[optB88-vdW//r2SCAN+rVV10] a-HfO2 slab with 6.7 surface OH per nm², trimethylgallium adsorbed on a full inhibitor layer of aniline (bound by aniline + OH* → C6H6N* + H2O; 4.2 per nm²), less one molecule per cell,, 1.19 nm² cell (remark: not checked against measurements; one patch of a glass that a learned potential made): molecular ΔE_ads (negative for binding) = -0.80 eV